DFT results

At the LDA level, MgMoN₂ (P6₃/mmc) (+3% equibiaxial strain in (0001), other strain components zero) (remark: doubtful: the gap is so narrow that the bands may be inverted) shows an average electron effective mass of 0.56 m_0.
At the r2SCAN level, Na₂ThSb₂ (P-3m1) shows an average electron effective mass of 0.64 m_0.
According to r²SCAN+rVV10, BaLi₄P₂ (R-3m) has an average electron effective mass of 0.45 m_0.
At the HSE06 level, AgInSe2 (P42/m) (-0.5% uniaxial strain along [100]) shows an average electron effective mass of 0.42 m_0.
At the r²SCAN+D3(BJ) level, alpha-HgS (remark: doubtful) shows an average electron effective mass of 0.59 m_0. In the lab, HgS (sphalerite, F-43m) shows an electron mass of 0.045 m_e.
According to PBEsol, MgPb₃Se₄ (P-43m) (remark: doubtful) has an average electron effective mass of 0.54 m_0.
At the PBEsol level, CdSiCl₆ (R-3) shows an average electron effective mass of 0.45 m_0.
According to r2SCAN, SrCaNI (R3m) has an average electron effective mass of 0.53 m_0.
According to PBEsol, In₂Al₄As₅Sb (P3m1) (-0.5% biaxial strain parallel to (0001)) has an average electron effective mass of 0.07 m_0.
At the MGGAC level, Sr₂GeO₂Te₂ (C2/m) shows an average electron effective mass of 1.32 m_0.
At the mBJ level, NaCaHfNbO₆ (F-43m) shows an average electron effective mass of 0.67 m_0.
According to HLE17, CFN (Pmmn) has an average electron effective mass of 0.88 m_0.
At the r²SCAN+rVV10 level, Yb2O2S (P-3m1) (at 3 GPa) shows an average electron effective mass of 0.64 m_0.
At the GLLB-SC level, Cd6S2Se3Te (Pm) (+0.8% uniaxial strain along [001]) shows an average electron effective mass of 0.11 m_0.
At the r²SCAN+D3(BJ) level, CN₆O (Pnma) (+1.5% biaxial strain parallel to (001)) (remark: doubtful) shows an average electron effective mass of 3.15 m_0.
According to r2SCAN, Al3GaBP5 (Cm) (+2% uniaxial strain along [001]) (remark: doubtful) has an average electron effective mass of 0.34 m_0.
According to HSE12, Gd2Si2O7 (C2/m) has an average electron effective mass of 0.53 m_0.
According to SCC-DFTB+LJ (tight binding), C₂₂H₁₄N₂O₂S (C2/c) (-0.8% biaxial strain parallel to (100)) (remark: doubtful) has an average electron effective mass of 7.69 m_0.
According to PBEsol, ordered Mg₀.₂₅Cd₀.₇₅Se (R3m) has an average electron effective mass of 0.08 m_0.
At the TASK level, C₁₇H₂₂B₁₀ (P-1) (at 2 GPa) (remark: doubtful) shows an average electron effective mass of 4.13 m_0.
According to HSE06, rock salt AlN (-1.5% uniaxial deformation along [001]) has an average electron effective mass of 0.38 m_0.
According to r2SCAN, NaBeAs (P4/nmm) (remark: doubtful: two programs disagree under PBEsol) has an average electron effective mass of 0.47 m_0.
At the PBEsol level, RbAsS₃ (Immm) (constrained to the CsAsS₃ lattice) shows an average electron effective mass of 0.99 m_0.
At the optB88-vdW level, K₂CAs₂ (C2/m) shows an average electron effective mass of 1.17 m_0.